Calculated properties

[DFT-HSE06] C3Na3O9Y (space group Ama2), (010)-oriented surface, outermost layer 2 O, subsurface 2 O and 2 O, from the bulk band edges: electron affinity = 1.25 eV
[DFT-r2SCAN] Ga2GeO4 (space group Ama2), (100) surface, ending in O over Ga, from the bulk band edges: electron affinity = 2.91 eV
[r2SCAN+rVV10] ordered Hg0.2Cd0.8S (space group R3m), (01-120)-oriented surface, outermost layer HgCd4S5, subsurface HgCd4S5, from the bulk band edges: electron affinity = 5.14 eV
[r2SCAN+rVV10] ZnScInSe3 (space group Cmcm), (041) surface, ending in half a plane of ScSe4 over In, from the bulk band edges: electron affinity = 3.52 eV
[DFT-r2SCAN] Bi2OS2 (space group Cmc21), (150) surface, ending in BiS over Bi, from the bulk band edges: electron affinity = 3.39 eV
[DFT-HSE06] perovskite CrO3Sc, (100)-oriented surface, outermost layer 2 O, subsurface ScO, from the bulk band edges: electron affinity = 2.12 eV
[DFT-HSE06] chalcopyrite AgGaTe2, (001)-oriented surface, outermost layer a half layer of Te, subsurface AgGa, from the bulk band edges: electron affinity = 3.74 eV
[DFT-r2SCAN] Ba2MgO6U (space group Fm-3m), (100)-oriented surface, outermost layer Ba2O2, subsurface MgUO4, from the bulk band edges: electron affinity = 2.06 eV
[DFT-HSE06] AgBSe2 (space group P-1), (001) surface, ending in Se over Se and B, from the bulk band edges: electron affinity = 4.07 eV
[DFT-HSE06] HgP2 (space group Pna2_1), (010)-oriented surface, outermost layer P, subsurface Hg, from the bulk band edges: electron affinity = 3.40 eV
[DFT-r2SCAN] CaP4 (space group P2_1/c), (001)-oriented surface, outermost layer a half layer of P, subsurface P and P, from the bulk band edges: electron affinity = 4.67 eV
[r2SCAN+rVV10] CuI (space group P-3m1), (01-11) surface, ending in Cu over I, from the bulk band edges: electron affinity = 3.14 eV; vs experiment: CuI (F-43m): electron affinity 3 eV
[DFT-r2SCAN] C3Mg2 (space group C2/m), (20-1)-oriented surface, outermost layer C, subsurface Mg, C and Mg, from the bulk band edges: electron affinity = 2.21 eV
[r2SCAN+U] Ge3Ni2O8 (space group C2/m), (100)-oriented surface, outermost layer Ni, subsurface 2 O, from the bulk band edges: electron affinity = 2.75 eV
[r2SCAN+U] F6FeGa (space group R-3), (11-20)-oriented surface, outermost layer 2 F, subsurface F, from the bulk band edges: electron affinity = 7.38 eV
[DFT-r2SCAN] CsKMo3O10 (space group P-1), (010)-oriented surface, outermost layer K, subsurface O, from the bulk band edges: electron affinity = 2.19 eV